Computed values

We ran HSE06 on a native N interstitial next to a substitutional Hf impurity at the Al site in AlN (charge +1, spin 1/2, about C1 symmetry, nucleus: Al with 4 N at 1.80 to 1.86 Å, 1.8 Å from the atom with the most spin) (remark: the isotropic part lacks core polarization) and found that its a_iso(²⁷Al) is -6.96 MHz and its ²⁷Al anisotropic hyperfine constant b (A∥ = a + 2b) is 2.02 MHz.